## zincblende zinc monoselenide, Al at the Zn position (AlZn), q = +1
DFT-PBEsol results
Al self-force constant (same in all directions): 10.0 eV/Å²